Calculated properties

- α-cristobalite SiO₂(101) with a single-silanol density of 4.9 nm⁻², reaction Mg-O-H* + SiH3(NiPr2) → Mg-O-SiH3* + HNiPr2 (next cycle's ligand exchange; following O-H* + MgCp2 → O-Mg(C5H5)* + CpH and then O-Mg(C5H5)* + H2O → O-Mg(OH)* + CpH; the grafted Mg is bonded to two O and one OH of the surface), 1.63 nm² cell: RPBE//r2SCAN+rVV10 (remark: r2SCAN+rVV10 missed its lab check on barriers; a higher saddle may lie on the way; the reference surface relaxed to a lower form; the starting fragment isn't quite the equation's; the surface rearranged as it relaxed) activation barrier (from the adsorbed state) 0.51 eV, transition-state energy (relative to the separated reactants) 0.50 eV, reverse barrier (from an intermediate) 0.23 eV